According to DFT-r2SCAN, Li11P4O16 in P21/m, monoclinic has a V/N of 10 Å³ per atom.